{"formula": "MoCl3", "sg": "P-31c, trigonal", "xc": "r²SCAN+U+rVV10", "remark": "without LO-TO splitting", "top optical phonon [cm-1]": 344}